Computed values

PBEsol run on GaP (gallium monophosphide), gallium-site zirconium, q = +1 (remark: from a small supercell, whose images affect the defect strongly) finished: d(Zr–P) for the 4 closest P atoms = 2.50 angstrom, stretching force constant between zirconium and each of its 4 nearest phosphorus atoms = 9.0 eV/Å²